r²SCAN on HSE06 geometries predicts that the nitrogen–silicon complex ($\mathrm{N_{O}}$–$\mathrm{Si_{Hf}}$) in HfO$_2$ (space group Pca2$_1$, No. 29) (charge 0, spin 1/2, on the O site with 3 Hf at a mean 2.10 Å, about C1 symmetry, nucleus: O with 1 Si at 1.97 Å and 3 Hf at 2.14 to 2.30 Å, 2.64 Å from the atom with the most spin) (remark: this charge is never the stable one; the electron may be partly the host's own; in a test radical the isotropic part was over 25% off the all-electron value) has a ¹⁷O isotropic hyperfine coupling constant of -9.55 MHz and an electron–nuclear dipolar coupling constant T for ¹⁷O (A∥ = A$_{iso}$ + 2T) of -4.51 MHz.
PBEsol on HSE06 geometries gives the calcium–fluorine complex ($\mathrm{Ca_{Zr}}$–$\mathrm{F_{O}}$) in monoclinic ZrO$_2$ (charge 0, spin 1/2, on the O site with 3 Zr at a mean 2.09 Å, about C1 symmetry, nucleus: O with 1 O at 2.13 Å and 4 Zr at 2.22 to 2.35 Å, 2.13 Å from the atom with the most spin) (remark: this charge is never the stable one) a ¹⁷O isotropic hyperfine coupling constant of -48.5 MHz, an electron–nuclear dipolar coupling constant T for ¹⁷O (A∥ = A$_{iso}$ + 2T) of -55.2 MHz, a C$_Q$(¹⁷O) of -5.40 MHz and a spin density integrated over the atom's Voronoi cell of 0.354 electrons.
r²SCAN on HSE06 geometries gives Co on Ti's site in anatase TiO2 (space group I41/amd) (charge -1, spin 2, about Cs symmetry, nucleus: O with 2 Ti at 1.87 to 1.94 Å and 1 Co at 2.02 Å, 2.02 Å from the atom with the most spin) (remark: in a test radical the isotropic part was over 25% off the all-electron value) a ¹⁷O isotropic hyperfine coupling constant of -17.5 MHz and an electron–nuclear dipolar coupling constant T for ¹⁷O (A∥ = A$_{iso}$ + 2T) of -3.17 MHz.
PBEsol on HSE06 geometries predicts that the magnesium–zinc complex ($\mathrm{Mg_{Ga}}$–$\mathrm{Zn_{Ga}}$) in beta-Ga$_2$O$_3$ (space group C2/m, No. 12) (charge 0, spin 1, on the Ga site with 4 O at a mean 1.84 Å and the Ga site with 6 O at a mean 2.00 Å, about C1 symmetry, nucleus: O with 2 Ga at 1.90 to 2.06 Å and 1 Zn at 2.01 Å, 3.15 Å from the atom with the most spin) (remark: the ground state is unsure) has a ¹⁷O isotropic hyperfine coupling constant of -16.7 MHz, an electron–nuclear dipolar coupling constant T for ¹⁷O (A∥ = A$_{iso}$ + 2T) of -41.1 MHz, a C$_Q$(¹⁷O) of -5.27 MHz and a spin density integrated over the atom's Voronoi cell of 0.534 electrons.
HSE06 gives a magnesium-on-aluminum substitution in theta-Al$_2$O$_3$ (charge +1, spin 1, on the Al site with 6 O at a mean 1.93 Å, about Cs symmetry, nucleus: O with 3 Al at 1.76 to 1.90 Å, 2.95 Å from the atom with the most spin, mean of 2 alike) a ¹⁷O isotropic hyperfine coupling constant of -3.04 MHz, an electron–nuclear dipolar coupling constant T for ¹⁷O (A∥ = A$_{iso}$ + 2T) of -3.30 MHz, a C$_Q$(¹⁷O) of 2.44 MHz, a quadrupole asymmetry parameter of 0.25, a spin density integrated over the atom's Voronoi cell of 0.036 electrons and a spin-up minus spin-down s occupation in the atom's PAW sphere of 0.001 electrons.
PBEsol on HSE06 geometries gives Ta on Hf's site next to Y on Zr's site in HfZrO4 (space group Pc) (polar orthorhombic phase, Hf and Zr in alternate (001) planes, charge -1, spin 1/2, about C1 symmetry, nucleus: O with 1 Ta at 2.09 Å, 2 Zr at 2.13 to 2.25 Å and 1 Hf at 2.28 Å, 2.09 Å from the atom with the most spin) a ¹⁷O isotropic hyperfine coupling constant of 2.00 MHz, an electron–nuclear dipolar coupling constant T for ¹⁷O (A∥ = A$_{iso}$ + 2T) of -2.27 MHz, a C$_Q$(¹⁷O) of -1.50 MHz and a spin density integrated over the atom's Voronoi cell of 0.023 electrons.
r²SCAN on HSE06 geometries predicts that the zirconium–hydrogen complex ($\mathrm{Zr_{La}}$–$\mathrm{H_{i}}$) in A-type La$_2$O$_3$ (charge +1, spin 1/2, about C1 symmetry, nucleus: O with 1 H at 1.02 Å and 5 La at 2.47 to 2.94 Å, 1.02 Å from the atom with the most spin) (remark: this charge is never the stable one; in a test radical the isotropic part was over 25% off the all-electron value) has a ¹⁷O isotropic hyperfine coupling constant of -115 MHz and an electron–nuclear dipolar coupling constant T for ¹⁷O (A∥ = A$_{iso}$ + 2T) of -16.6 MHz.
DD-PBE0 on HSE06 geometries gives the fluorine–yttrium complex ($\mathrm{F_{O}}$–$\mathrm{Y_{Hf}}$) in hafnon (HfSiO$_4$) (charge -1, spin 1/2, about Cs symmetry, nucleus: O with 1 Si at 1.63 Å and 2 Hf at 2.10 to 2.16 Å, 1.63 Å from the atom with the most spin) (remark: this charge is never the stable one) a ¹⁷O isotropic hyperfine coupling constant of -96.8 MHz, an electron–nuclear dipolar coupling constant T for ¹⁷O (A∥ = A$_{iso}$ + 2T) of -10.2 MHz, a C$_Q$(¹⁷O) of -2.52 MHz and a spin density integrated over the atom's Voronoi cell of 0.073 electrons.
r²SCAN on HSE06 geometries gives Mg on Si's site next to interstitial Na in α-quartz SiO2 (space group P3221) (charge 0, spin 1/2, about C1 symmetry, nucleus: O with 1 Si at 1.61 Å, 1 Mg at 1.92 Å and 1 Na at 2.43 Å, 2.34 Å from the atom with the most spin) (remark: in a test radical the isotropic part was over 25% off the all-electron value) a ¹⁷O isotropic hyperfine coupling constant of -67.4 MHz and an electron–nuclear dipolar coupling constant T for ¹⁷O (A∥ = A$_{iso}$ + 2T) of -67.6 MHz.
PBEsol on HSE06 geometries predicts that the aluminum–vacancy complex ($\mathrm{Al_{Ge}}$–$\mathrm{Va_{O}}$) in α-quartz GeO$_2$ (space group P3$_1$21, No. 152) (charge 0, spin 1/2, about C1 symmetry, nucleus: O with 2 Ge at 1.74 to 1.76 Å, 1.76 Å from the atom with the most spin) has a ¹⁷O isotropic hyperfine coupling constant of -76.0 MHz, an electron–nuclear dipolar coupling constant T for ¹⁷O (A∥ = A$_{iso}$ + 2T) of -12.6 MHz, a C$_Q$(¹⁷O) of -7.54 MHz and a spin density integrated over the atom's Voronoi cell of 0.082 electrons.
PBEsol on HSE06 geometries gives the hafnium–vacancy complex ($\mathrm{Hf_{Y}}$–$\mathrm{Va_{O}}$) in cubic Y$_2$O$_3$ (charge 0, spin 1/2, on the Y site with 6 O at a mean 2.28 Å, about C1 symmetry, nucleus: O with 4 Y at 2.23 to 2.31 Å, 2.31 Å from the atom with the most spin) a ¹⁷O isotropic hyperfine coupling constant of -8.85 MHz, an electron–nuclear dipolar coupling constant T for ¹⁷O (A∥ = A$_{iso}$ + 2T) of -2.73 MHz, a C$_Q$(¹⁷O) of -1.08 MHz and a spin density integrated over the atom's Voronoi cell of 0.056 electrons.
DD-PBE0 on HSE06 geometries gives the nitrogen–nitrogen complex ($\mathrm{N_{O}}$–$\mathrm{N_{O}}$) in MgO (charge +2, spin 1, about D2h symmetry, nucleus: O with 6 Mg at 1.91 to 2.17 Å, 3.17 Å from the atom with the most spin, mean of 4 alike) a ¹⁷O isotropic hyperfine coupling constant of -1.23 MHz, an electron–nuclear dipolar coupling constant T for ¹⁷O (A∥ = A$_{iso}$ + 2T) of -0.77 MHz, a C$_Q$(¹⁷O) of -0.61 MHz and a spin density integrated over the atom's Voronoi cell of 0.007 electrons.
PBEsol on HSE06 geometries gives N on O's site next to N on O's site in ZrSiO4 (space group I41/amd) (charge -1, spin 1/2, about C1 symmetry, nucleus: O with 1 Si at 1.62 Å and 2 Zr at 2.21 to 2.24 Å, 2.87 Å from the atom with the most spin) (remark: this charge is never the stable one) a ¹⁷O isotropic hyperfine coupling constant of -7.20 MHz, an electron–nuclear dipolar coupling constant T for ¹⁷O (A∥ = A$_{iso}$ + 2T) of -2.91 MHz and a spin density integrated over the atom's Voronoi cell of 0.017 electrons.